formula	symmetry	case	functional	remark	result
RbMgBi	P4/nmm	-	LDA	-	mh* (harmonic average over directions) 0.385 m₀; isotropic shear modulus μ (Hill approximation) 13.29 GPa; VRH Young's modulus 33.50 GPa; C11 51.70 GPa; C12 8.26 GPa
ScSb₂SeS₃Br	Cm	-	PBEsol	-	calculated band-gap energy 1.21 eV
B₅N₃As₂	Imm2	on the lattice of B5N3P2	HSE06	-	electronic DOS in a window of about ±0.2 eV centered on the Fermi energy 0.021 states/eV per atom
CrGe₂	P6₂22	-	B3LYP	-	V/N 14.1 Å3/atom
Zn₂Rh₃Sb	P3̄m1	+1% uniaxial strain along [11-20]	r2SCAN	-	electronic DOS in a window of about ±0.2 eV centered on the Fermi energy 0.519 states/eV per atom; strain energy per atom 0.706 meV per atom; uniaxial stress (+ tensile, − compressive) 1.543 GPa
TaLuSe₄	P2/c	-1% uniaxial strain along [010]	HSE06	without LO-TO splitting	highest-frequency Γ mode without LO–TO splitting 273 cm^-1
Zr₃HfSeTe₇	Pm	-	HSE06+D3(BJ)	-	electronic DOS in a window of about ±0.4 eV centered on the Fermi energy 0.183 states/eV per atom
wolframite-type scandium orthotantalate	-	-3% uniaxial strain along [010]	evGW@r2SCAN	-	calculated band-gap energy 6.77 eV